formula & symmetry & case & functional & remark & result \\
\hline
ReSTe & F-43m & sheared by +3% between the [001] and [110] axes & PET-OMat-S+D3(BJ) (machine-learned potential) & - & energy relative to the unstrained cell 3.693 meV/atom; shear stress 1.874 GPa \\
ordered Ge0.5Si0.5O2 & Cmmm & biaxially strained by +1% in the (001) plane & DFT (PBEsol) & - & energy relative to the unstrained cell 2.032 meV/atom; mean in-plane stress, positive in tension 4.172 GPa \\
alpha-Si3N4 & P31c & uniaxially strained by -1% along [1-100] & DFT (PBEsol) & - & energy relative to the unstrained cell 1.101 meV/atom; uniaxial stress, positive in tension -3.288 GPa \\
α-Sn & Fd-3m & biaxially strained by +0.75% in the (001) plane & GFN1-xTB (tight binding) & - & energy relative to the unstrained cell 0.710 meV/atom; mean in-plane stress, positive in tension 0.433 GPa \\
ordered Mg0.75Zn0.25O & Pmmm & uniaxially strained by -2% along [100] & DFT (PBEsol) & - & energy relative to the unstrained cell 3.584 meV/atom; uniaxial stress, positive in tension -6.074 GPa \\
Ga & I-43d & under uniaxial strain of +1.6% in the [111] direction, other dimensions fixed & PET-OMat-S (machine-learned potential) & - & energy relative to the unstrained cell -0.696 meV/atom; uniaxial stress, positive in tension 0.177 GPa \\
ordered Ba0.5Sr0.5ZrO3 & Amm2 & sheared by +1.12% between the [100] and [010] axes & MACE-MPA-0 (machine-learned potential) & - & energy relative to the unstrained cell 0.428 meV/atom; shear stress 0.810 GPa \\
BO2N & - & 2D form, +1% in-plane uniaxial strain perpendicular to the shortest lattice vector, other dimensions fixed & DFT (PBEsol) & - & energy relative to the unstrained cell 0.454 meV/atom; uniaxial stress, positive in tension 1.323 N/m \\
ordered Sb2S1.5Se0.5Te & - & 2D form, uniaxial ΔL/L0 = -1.2% along the in-plane direction orthogonal to a shortest lattice vector & PET-MAD-S 1.6+D3(BJ) (machine-learned potential) & - & energy relative to the unstrained cell 0.448 meV/atom; uniaxial stress, positive in tension -0.379 N/m \\
2H-SiC & P63mc & -1.2% uniaxial strain along [1-100] & PET-MAD-S 1.6 (machine-learned potential) & - & energy relative to the unstrained cell 2.019 meV/atom; uniaxial stress, positive in tension -5.224 GPa \\
ordered MoS0.5SeTe0.5 & P3m1 & biaxially strained by +1.6% in the (0001) plane & DFT-LDA & - & energy relative to the unstrained cell 6.657 meV/atom; mean in-plane stress, positive in tension 3.454 GPa \\
NaCl-type LaP & - & biaxially strained by +3% in the (001) plane & DFT (PBEsol) & - & energy relative to the unstrained cell 26.29 meV/atom; mean in-plane stress, positive in tension 4.961 GPa \\
beta-quartz SiO2 & - & biaxially strained by -1.2% in the (10-10) plane & PET-OMat-S (machine-learned potential) & - & energy relative to the unstrained cell 2.682 meV/atom; mean in-plane stress, positive in tension -2.529 GPa \\
Ge2N2O & Imm2 & -3% uniaxial strain along [010] & PBE+D3 & - & energy relative to the unstrained cell 5.679 meV/atom; uniaxial stress, positive in tension -4.327 GPa \\
AuCu9Ga2 & P3m1 & biaxially strained by +0.8% in the (0001) plane & PET-OMAD-S (machine-learned potential) & - & energy relative to the unstrained cell 1.210 meV/atom; mean in-plane stress, positive in tension 1.884 GPa \\
beta-FeB & Pnma & +1.6% (001) biaxial strain, out-of-plane dimension fixed & PET-OMat-S (machine-learned potential) & - & energy relative to the unstrained cell 6.888 meV/atom; mean in-plane stress, positive in tension 8.287 GPa \\
Ga4AlAs4Sb & Imm2 & -1.2% uniaxial strain along [001] & PET-MAD-S 1.6 (machine-learned potential) & - & energy relative to the unstrained cell 0.768 meV/atom; uniaxial stress, positive in tension -0.835 GPa \\
IrCo & R-3m & uniaxially strained by +3.6% along [11-20] & DFT-LDA & doubtful & energy relative to the unstrained cell 22.79 meV/atom \\
ReMoO6 & P4/nmm & -4.5% (001) biaxial strain, out-of-plane dimension fixed & MACE-MPA-0 (machine-learned potential) & - & energy relative to the unstrained cell 93.18 meV/atom; mean in-plane stress, positive in tension -25.92 GPa \\
beta-Ag2Te & P21/c & +1.6% biaxial strain in the (010) plane & PET-OMat-S (machine-learned potential) & - & energy relative to the unstrained cell 3.015 meV/atom; mean in-plane stress, positive in tension 1.244 GPa \\
SrCaTi2O6 & P4mm & +1.2% biaxial strain in the (001) plane & DFT (PBEsol) & - & energy relative to the unstrained cell 3.242 meV/atom; mean in-plane stress, positive in tension 3.852 GPa \\
PtSSe & - & 2D form, strained -0.8% along both in-plane axes & MS2 & - & energy relative to the unstrained cell 1.780 meV/atom; mean in-plane stress, positive in tension -0.868 N/m \\
In3Ga2Al2As7 & R3m & biaxially strained by +1% in the (0001) plane & PET-OMat-S (machine-learned potential) & - & energy relative to the unstrained cell 1.882 meV/atom; mean in-plane stress, positive in tension 1.148 GPa \\
CdPSe3 & R-3 & biaxially strained by +2% in the (0001) plane & r2SCAN+D3(BJ) & - & energy relative to the unstrained cell 6.235 meV/atom; mean in-plane stress, positive in tension 2.086 GPa \\
ordered W0.75Mo0.25S0.75Se1.25 & Cm & biaxially strained by +1.6% in the (100) plane & GFN1-xTB (tight binding) & - & energy relative to the unstrained cell 5.741 meV/atom; mean in-plane stress, positive in tension 3.054 GPa \\
ordered Sn0.5Ge0.5TiO4 & Pmmm & uniaxially strained by +1.6% along [001] & MS2 & doubtful: it includes the strain energy of another functional's geometry & energy relative to the unstrained cell 2.636 meV/atom \\
ordered MoTa0.5Nb0.5O4 & Cmm2 & -4.5% (001) biaxial strain, out-of-plane dimension fixed & DFT-LDA & doubtful & energy relative to the unstrained cell 93.85 meV/atom \\
trigonal Se & P3221 & uniaxially strained by -3% along [1-100] & PBE+D3(BJ) & - & energy relative to the unstrained cell 1.784 meV/atom; uniaxial stress, positive in tension -0.769 GPa \\
MgMn2S4 & Fd-3m & -4.5% uniaxial strain along [110], other dimensions held & PET-OMat-S (machine-learned potential) & - & energy relative to the unstrained cell 10.98 meV/atom; uniaxial stress, positive in tension -3.458 GPa \\
ordered Ga0.5Al0.5P0.75As0.25 & Amm2 & sheared by +5.4% between the [001] and [010] axes & SevenNet-l3i5+D3(BJ) (machine-learned potential) & - & energy relative to the unstrained cell 9.961 meV/atom; shear stress 2.855 GPa \\
anatase TiO2 & I41/amd & -0.5% uniaxial strain along [110] & DFT (PBEsol) & - & energy relative to the unstrained cell 0.144 meV/atom; uniaxial stress, positive in tension -0.812 GPa \\
MnFeCo2Ni4 & Pmm2 & +1% uniaxial strain along [001] & MEAM (force field) & - & energy relative to the unstrained cell 0.578 meV/atom; uniaxial stress, positive in tension 1.663 GPa \\